Calculated properties

When SnO2 (Pbca) is calculated with DFT (r2SCAN), the E_f is -1.80 eV/atom. Measurements on SnO2 (rutile, P42/mnm) find a formation enthalpy of -138.8 kcal/mol. We ran DFT (r2SCAN) on Mo2B9P13 (R3m) and found that its average volume per atom is 12.8 Å³ per atom. We ran hybrid DFT (HSE06) on ScAlO3 perovskite (Pnma) and found that its E_f is -3.42 eV/atom. We ran DFT (r2SCAN) on Pt2In2O7 (Fd-3m) and found that its B0 is 222 GPa. We ran DD-r2SCANH on SiC (P3m1) and found that its theoretical Eg is 2.08 eV. In experiments on SiC (α, P63mc), the band gap is 3.0 eV (300 K). We ran DFT (PBEsol) on the (001) facet of Zr2CuN2S2 (P2/m) and found that its surface energy γ is 0.33 J/m². When Hf2Ti6N7 (Fm-3m) is calculated with DFT (r2SCAN), the B0 is 247 GPa. We ran hybrid DFT (HSE06) on Ga8CuNa7Si16O48 (C2) and found that its theoretical band gap with SOC is 3.54 eV.